## intermetallic W₂MoAl in Ama2
r²SCAN results
quadrupole coupling size (Al): 0.695 MHz
highest NQR line (Al): 0.186 MHz

## AlIn₂PdRh₂Zr₃ in Amm2
r²SCAN results
quadrupole coupling size (Al): 3.60 MHz
highest NQR line (Al): 1.06 MHz

## MgO₁₂S₃Zr in R3c
r²SCAN results
quadrupole coupling size (Zr): 7.62 MHz
highest NQR line (Zr): 2.28 MHz
field gradient Vzz (S): -3.87 ×10²¹ V/m²
field gradient's asymmetry (S): 0.36
quadrupole coupling size (S): 6.50 MHz
highest NQR line (S): 3.32 MHz

## AcClO₂Pb in I4mm
r2SCAN+rVV10 results
quadrupole coupling size (O): 2.69 MHz
highest NQR line (O): 0.727 MHz
field gradient Vzz (Cl): -2.60 ×10²¹ V/m²
field gradient's asymmetry (Cl): 0.00
quadrupole coupling size (Cl): 5.15 MHz
highest NQR line (Cl): 2.57 MHz

## F₃ORe in P4₂/mnm
r2SCAN+rVV10 results
quadrupole coupling size (O): 1.18 MHz
highest NQR line (O): 0.349 MHz

## strontium cobalt boride (SrCo₄B₄) in P4₂/n
r²SCAN results
quadrupole coupling size (Co): 13.7 MHz
highest NQR line (Co): 2.86 MHz
field gradient Vzz (B): 1.25 ×10²¹ V/m²
field gradient's asymmetry (B): 0.48
quadrupole coupling size (B): 1.23 MHz
highest NQR line (B): 0.638 MHz

## barium strontium tantalum oxide (Ba₂SrTaO₆) in C2/m
r²SCAN results
quadrupole coupling size (Sr): 27.3 MHz
highest NQR line (Sr): 4.55 MHz
field gradient Vzz (Ta): -3.44 ×10²¹ V/m²
field gradient's asymmetry (Ta): 0.46
quadrupole coupling size (Ta): 264 MHz
highest NQR line (Ta): 55.3 MHz

## calcium zinc silicide (CaZnSi) in Pnma
r²SCAN results
quadrupole coupling size (Zn): 13.9 MHz
highest NQR line (Zn): 4.16 MHz
field gradient Vzz (Si): -1.42 ×10²¹ V/m²
field gradient's asymmetry (Si): 0.95

## ScMgPd4Ga2 in P4/mmm
r²SCAN results
quadrupole coupling size (Pd): 37.7 MHz
highest NQR line (Pd): 11.0 MHz

## CuAu6In in Amm2
r²SCAN results
quadrupole coupling size (In): 25.9 MHz
highest NQR line (In): 4.18 MHz

## calcium palladium germanide (Ca₂PdGe) in Amm2
r²SCAN results
quadrupole coupling size (Ge): 13.1 MHz
highest NQR line (Ge): 2.18 MHz

## lanthanum magnesium oxide (La₃MgO) in Cmmm
r2SCAN+rVV10 results
quadrupole coupling size (O): 0.314 MHz
highest NQR line (O): 0.094 MHz

## silver rhodium titanium sulfide (Ag₂Rh₂TiS₆) in C2/m
r²SCAN results
quadrupole coupling size (Ti): 10.7 MHz
highest NQR line (Ti): 2.26 MHz

## intermetallic Ca₂MgPt₄Ga₃ in P-4m2
r²SCAN results
quadrupole coupling size (Mg): 0.376 MHz
highest NQR line (Mg): 0.113 MHz

## I₂La₂MgN₂ in I4/mmm
r2SCAN+rVV10 results
quadrupole coupling size (Mg): 28.2 MHz
highest NQR line (Mg): 8.45 MHz
field gradient Vzz (N): -2.35 ×10²¹ V/m²
field gradient's asymmetry (N): 0.29
quadrupole coupling size (N): 1.16 MHz
highest NQR line (N): 0.956 MHz

## intermetallic Ca₂LaRh in Pnma
r²SCAN results
quadrupole coupling size (La): 50.9 MHz
highest NQR line (La): 10.9 MHz
field gradient Vzz (Rh): -11.7 ×10²¹ V/m²
field gradient's asymmetry (Rh): 0.78

## thallium zinc scandium chloride (TlZnScCl₆) in P-31c
r2SCAN+rVV10 results
quadrupole coupling size (Cl): 13.2 MHz
highest NQR line (Cl): 6.73 MHz

## magnesium platinum indium germanide (Mg₃PtIn₃Ge₂) in P-62m
r²SCAN results
quadrupole coupling size (In): 108 MHz
highest NQR line (In): 16.9 MHz
field gradient Vzz (Ge): -4.17 ×10²¹ V/m²
field gradient's asymmetry (Ge): 0.00
quadrupole coupling size (Ge): 19.7 MHz
highest NQR line (Ge): 3.29 MHz

## strontium calcium rhodium silicide (SrCaRhSi) in R3m
r2SCAN+rVV10 results
quadrupole coupling size (Ca): 0.154 MHz
highest NQR line (Ca): 0.033 MHz
field gradient Vzz (Rh): 6.24 ×10²¹ V/m²
field gradient's asymmetry (Rh): 0.00
field gradient Vzz (Si): 4.57 ×10²¹ V/m²
field gradient's asymmetry (Si): 0.00

## strontium cobalt chloride (SrCoCl₄) in I4₁/a
r2SCAN+U+rVV10 results
quadrupole coupling size (Co): 30.0 MHz
highest NQR line (Co): 6.42 MHz
field gradient Vzz (Cl): 9.32 ×10²¹ V/m²
field gradient's asymmetry (Cl): 0.50
quadrupole coupling size (Cl): 18.4 MHz
highest NQR line (Cl): 9.58 MHz

## Ca₂INiO₆ in P2₁/c
r2SCAN+U results
quadrupole coupling size (Ni): 2.43 MHz
highest NQR line (Ni): 1.27 MHz
field gradient Vzz (I): 0.83 ×10²¹ V/m²
field gradient's asymmetry (I): 0.58
quadrupole coupling size (I): 13.9 MHz
highest NQR line (I): 3.93 MHz

## zirconium manganese germanide (ZrMnGe) in P4/nmm
r²SCAN results
quadrupole coupling size (Mn): 3.66 MHz
highest NQR line (Mn): 1.10 MHz
field gradient Vzz (Ge): 1.61 ×10²¹ V/m²
field gradient's asymmetry (Ge): 0.00
quadrupole coupling size (Ge): 7.63 MHz
highest NQR line (Ge): 1.27 MHz

## intermetallic CoPdPtAu in P4mm
r²SCAN results
quadrupole coupling size (Pd): 35.7 MHz
highest NQR line (Pd): 10.7 MHz

## potassium ruthenium tungsten oxide (K₂RuW₃O₁₂) in R-3m
r²SCAN results
quadrupole coupling size (Ru): 210 MHz
highest NQR line (Ru): 63.0 MHz
field gradient Vzz (W): -29.8 ×10²¹ V/m²
field gradient's asymmetry (W): 0.20

## Ag₂CsHfRbSe₄ in P2
r2SCAN+rVV10 results
quadrupole coupling size (Rb): 7.71 MHz
highest NQR line (Rb): 4.16 MHz
field gradient Vzz (Hf): -2.12 ×10²¹ V/m²
field gradient's asymmetry (Hf): 0.09
quadrupole coupling size (Hf): 173 MHz
highest NQR line (Hf): 37.0 MHz

## HfPt5Al in P4/mmm
r²SCAN results
quadrupole coupling size (Al): 0.725 MHz
highest NQR line (Al): 0.218 MHz

## intermetallic Ti₉InAl₂ in P4/mmm
r²SCAN results
quadrupole coupling size (Al): 1.08 MHz
highest NQR line (Al): 0.325 MHz

## LaAu4InAl2 in R-3m
r²SCAN results
quadrupole coupling size (In): 16.8 MHz
highest NQR line (In): 2.80 MHz
field gradient Vzz (Al): 3.47 ×10²¹ V/m²
field gradient's asymmetry (Al): 0.00
quadrupole coupling size (Al): 12.3 MHz
highest NQR line (Al): 3.69 MHz

## Au2InAlTe4 in I-4
r2SCAN+rVV10 results
quadrupole coupling size (Al): 0.067 MHz
highest NQR line (Al): 0.020 MHz
field gradient Vzz (Te): -13.8 ×10²¹ V/m²
field gradient's asymmetry (Te): 0.90

## La2ScIn in P21/m
r²SCAN results
quadrupole coupling size (In): 86.6 MHz
highest NQR line (In): 14.1 MHz

## MgTi2(PO4)3 in R-3c
r2SCAN+U results
quadrupole coupling size (Ti): 26.1 MHz
highest NQR line (Ti): 5.60 MHz
field gradient Vzz (P): 1.22 ×10²¹ V/m²
field gradient's asymmetry (P): 0.41

## CoMoO₆Te in P2₁2₁2
r2SCAN+U+rVV10 results
quadrupole coupling size (Mo): 4.71 MHz
highest NQR line (Mo): 1.33 MHz
field gradient Vzz (Te): -50.7 ×10²¹ V/m²
field gradient's asymmetry (Te): 0.62